Computed values

B2GP-PLYP-D3(BJ)//ωB97X-D3(BJ) run on the gas-phase ion-pair formation e⁻ + ReH4 → ReH3⁺ + H⁻ + e⁻ (remark: not checked against measurements) finished: Eth (thermochemical, 0 K) = 9.93 eV
ωB97M-V//ωB97X-D3(BJ) run on the gas-phase dissociation InH2(SMe)⁻ → InH(SMe)⁻ + H (remark: not checked against measurements) finished: fragmentation energy at 0 K = 1.81 eV